Computed values

HfNbCoSi₂(010) surface (C2/m), 7.6 Å film / HSE06 (remark: doubtful: it includes the strain energy of another functional's geometry) / surface energy 2.7 J/m²